{"formula": "Zr3SiO8", "sg": "I-42m, tetragonal", "xc": "DFT (r2SCAN)", "E_f [eV atom⁻¹]": -3.54}
{"formula": "Nb4Mn6BeZn", "sg": "P-3m1, trigonal", "xc": "DFT (r2SCAN)", "density ρ [g/cm^3]": 7.52, "E_hull (compound itself excluded from the hull) [meV/atom]": 27, "cohesive energy per atom [eV atom⁻¹]": 4.27, "density of states at the Fermi level [per eV per atom]": 0.74}
{"formula": "CsFeMoO5", "sg": "Cmcm, orthorhombic", "xc": "DFT (r2SCAN)", "atomic volume [Å^3/atom]": 23.1}
{"formula": "Ag4RuO5", "sg": "P-1", "xc": "DFT (r2SCAN)", "maximum on-site magnetic moment [μ_B]": 1.26, "FM stabilisation energy against the most favourable competing order [meV per magnetic atom]": -91}
{"formula": "Bi2SiS5", "sg": "P-1", "xc": "r2SCAN+rVV10", "E_f [eV atom⁻¹]": -0.54}
{"formula": "Ga2Ge7", "sg": "P-43m", "xc": "DFT (r2SCAN)", "density ρ [g/cm^3]": 5.23, "E_hull (compound itself excluded from the hull) [meV/atom]": 184, "cohesive energy per atom [eV atom⁻¹]": 3.46, "density of states at the Fermi level [per eV per atom]": 0.13}
{"formula": "BiSbSe4", "sg": "Cm, monoclinic", "xc": "r2SCAN+rVV10", "calculated smallest direct gap [eV]": 0.96}
{"formula": "Cs3Fe3Os4O16", "sg": "P-43m, cubic", "xc": "r2SCAN+U", "stabilization energy of the most stable spin configuration found, collinear or not, relative to the trial's own configuration [meV per magnetic atom]": 0.0, "noncollinear stabilization energy with the crystal structure held fixed [meV per magnetic atom]": 0.0, "noncollinear stabilization energy relative to the most stable collinear configuration [meV per magnetic atom]": 0.0, "noncoplanar stabilization energy relative to the most stable coplanar or collinear spin configuration [meV per magnetic atom]": 0.0, "stabilization energy of the lowest collinear or noncollinear state relative to the ferromagnet [meV per magnetic atom]": 342, "magnetisation with non-collinear order allowed [T]": 0.07}
{"formula": "NiAu4S3", "sg": "C2/m", "xc": "r2SCAN+rVV10", "calculated smallest direct gap [eV]": 1.20}
{"formula": "AlCr7O12(10-11)", "sg": "P3, trigonal", "xc": "r2SCAN+U", "specific surface energy [J m⁻²]": 2.05}
{"formula": "NiPtGeO5", "sg": "P-1", "xc": "PET-OMat, harmonic, on a structure that the potential relaxed and DFT didn't", "minimum optical mode frequency at Γ from a machine-learning force field (MLFF, imaginary modes negative) [cm⁻¹]": 123, "highest zone-centre mode wavenumber from an ML force field neglecting LO/TO splitting [cm⁻¹]": 742, "lowest phonon frequency at cell-doubling wavevectors from a machine-learning potential (negative if imaginary) [cm⁻¹]": 54, "most negative phonon frequency (MLIP, 0 if no imaginary modes) [cm⁻¹]": 0, "phonon ω_max (MLIP) [cm⁻¹]": 758, "MLIP-predicted mean phonon wavenumber [cm⁻¹]": 381}
{"formula": "CaMnO2", "sg": "C2/c, monoclinic", "xc": "r2SCAN+U", "atomic volume [Å^3/atom]": 12.3}